Computed values

crystal; space group; case; theory; theoretical band gap E_g [eV]
orthorhombic CsFe₂SbP; Cmcm; -; AM05; 0.0
ScTlGeCl6; P312; (11-20) surface, 13.4 Å film; DFT-LDA; 3.1
monoclinic Sc₅GeS₅(100) surface; C2/m; 11.0 Å film; HISS; 0.0
tetragonal Tl₂PtCl₄Br₂(101) surface; I4/mmm; 11.4 Å film; r2SCAN meta-GGA; 1.7
monoclinic V₂Pd₅(001) surface; C2/c; 10.5 Å film; HSE06 hybrid DFT; 0.0
orthorhombic ScIn₃GaN₅; Imm2; -; HSE06 hybrid DFT; 1.3
InAl4P2As3; Cm; -; DFT (PBEsol); 1.4
monoclinic TaTiNi₁₀; C2/m; -; HSE06 hybrid DFT; 0.0